Computed values

ZrS2I2 [C2/m], neutral Zr(S) (site 1 of 2), 30-atom simulation cell, with respect to the elemental phases by HSE06+D3(BJ) (remark: doubtful: it includes the strain energy of another functional's geometry) → formation energy E_f 1.35 eV
BeZnTe2 [P-4m2], neutral V(Be), 32-atom simulation cell, with respect to the elemental phases by PBEsol+D3(BJ) (remark: doubtful: it includes the strain energy of another functional's geometry) → formation energy E_f 2.06 eV
Y5Pd2Ag [Fmmm], neutral V(Y) (3-fold site), 32-atom simulation cell, with respect to the elemental phases by r2SCAN+SOC (remark: doubtful: it includes the strain energy of another functional's geometry) → formation energy E_f 1.89 eV
ordered MgGa0.5Al1.5O4 [R3m], neutral Mg(Al), 56-atom simulation cell, with respect to the elemental phases by SevenNet-l3i5 (machine-learned potential) → formation energy E_f 2.80 eV
LaInO3 [P21/m], neutral O vacancy (site 1 of 3), 30-atom cell, from the pure elements by r2SCAN meta-GGA → formation energy E_f 3.96 eV
Mn2ZnC [P63/mmc], neutral Mn(Zn), 32-atom simulation cell, with respect to the elemental phases by rMS-RPBEl (remark: doubtful: it includes the strain energy of another functional's geometry) → formation energy E_f 0.46 eV
MgSnSb [P1], neutral Mg vacancy (site 1 of 2), 24-atom cell, from the pure elements by DFT-LDA (remark: doubtful: it includes the strain energy of another functional's geometry) → formation energy E_f 1.93 eV
Ba2Au5Ge3 [P-4m2], neutral V(Au) (site 3 of 4), 30-atom simulation cell, with respect to the elemental phases by PET-OMat-S (machine-learned potential) → formation energy E_f 1.04 eV
LaYRu2Zn [Imm2], neutral Ru(La), 30-atom simulation cell, with respect to the elemental phases by MACE-MPA-0 (machine-learned potential) → formation energy E_f 2.70 eV
ScNbGe [I4/mmm], neutral Ge(Sc), 30-atom simulation cell, with respect to the elemental phases by BEEF-vdW (remark: doubtful: it includes the strain energy of another functional's geometry) → formation energy E_f 2.40 eV
In4Ga3Sb7 [R3], neutral V(Ga), 28-atom simulation cell, with respect to the elemental phases by HSE06 hybrid DFT (remark: doubtful: it includes the strain energy of another functional's geometry) → formation energy E_f 3.05 eV
Pd3AgCu2 [P-3m1], neutral Pd(Ag), 54-atom simulation cell, with respect to the elemental phases by r2SCAN+SOC (remark: doubtful: it includes the strain energy of another functional's geometry) → formation energy E_f -0.09 eV